First-principles data

crystal, space group, case, method, G0W0-corrected r2SCAN minimum direct band gap [eV], difference between the direct and fundamental band gaps (G0W0 from r2SCAN) [eV]
TiRb2Br6, "Fm-3m, cubic", start: r²SCAN, G0W0 from r²SCAN, 3.49, 0.03